Simulation summary

formula  space group  functional  remark  enthalpy of formation [eV/atom]
LaCuGa  P63/mmc  LDA  -  -0.40
intermetallic VAg₃  P6₃/mmc  PBEsol  -  0.32
Pd5Ni7  Cmmm  HSE06  doubtful: the cell isn't fully relaxed  -0.21
Sc₆SiC  P2/m  PBEsol  -  -0.19
intermetallic Co₂Pd₂Ni₃  C2/m  PET-OMat-S (machine-learned potential)  -  0.04
intermetallic Ca₂CuGa₃Al₄  P-4m2  WC  -  -0.32
niobium platinum silicide NbPtSi  Imma  PBEsol  -  -0.70
ZrCo2Al  Pm-3m  PBEsol  -  -0.44
Y2MnNi4As3  P-4m2  r2SCAN  doubtful: it includes the strain energy of another functional's geometry  -0.82
Y₃Se₂S₂  C2/m  BEEF-vdW  doubtful: it includes the strain energy of another functional's geometry  -1.99
vanadium palladium sulfide VPdS₂  P-6m2  OFR2  -  -0.82
CaBi2TiO6  R3  PBEsol  -  -2.20
Cs2PbCl2At2  I4/mmm  HSE06  -  -1.62
Pt3Ni4  R3  HSE06  -  -0.28
strontium aluminum tin oxide SrAl₂SnO₆  R32  PBEsol  -  -2.51
GaAl3N2P2  P3m1  vdW-DF-cx  doubtful: it includes the strain energy of another functional's geometry  -0.61